{"formula": "Ac2CuNiO6", "sg": "Fm-3m", "xc": "r2SCAN+U", "calculated electronic band gap E_g with SOC included [eV]": 0.00}